First-principles data

BaBiBS4 in No. 12, vacant S site (VS), Wyck. 4i, x/a = 0.34, y/b = 0, z/c = 0.95
functional: r2SCAN with HSE06 band edges
(2+/0) level relative to the valence band maximum: 1.74 eV
(2+/0) level's depth below the conduction band minimum: 1.05 eV
(0/2-) level relative to the valence band maximum: 1.76 eV
(0/2-) level's depth below the conduction band minimum: 1.02 eV

orpiment (As2S3), vacant S site (VS), at (0.39, 0.62, 0.9) on a 4e lattice site
functional: r2SCAN+rVV10 with HSE06 band edges
remark: further charges may be stable
emission FWHM at 300 K for electron capture in charge state +2: 0.47 eV

Tl2TeO3 in P21/c
functional: r2SCAN+rVV10 with HSE06 band edges
E_C − E_F at the n-type dopability limit: 0.67 eV

Zn(N3)2 in No. 14, (010) face, N termination above N, from the bulk band edges
functional: DFT-HSE06
electron affinity (EA): 2.93 eV

Y3ScSb2 in No. 72, neutral vacant Sc site (VSc), scandium chemical potential at its upper limit
functional: r2SCAN+rVV10
E_f: 1.14 eV

skutterudite Co2Ge3S3 in R-3, (11-20) surface, ending in half a plane of S over Ge2S2, from the bulk band edges
functional: DFT-r2SCAN
ionization potential: 4.89 eV

Ni0.5Zn0.5WO4 in No. 13, chemically disordered alloy
functional: r2SCAN+U
mixing enthalpy: 0.6 meV atom⁻¹
interaction parameter Ω: 0.015 eV per shared site
net spin magnetization: 0.00 Bohr magnetons per atom
density: 7.91 g/cm³
unit-cell volume increase over the Vegard value: 0.0 %

K4HgAs2 in R-3m, (0001) surface, ending in K over As
functional: r2SCAN+rVV10
computed forbidden gap width at the crystal surface: 1.07 eV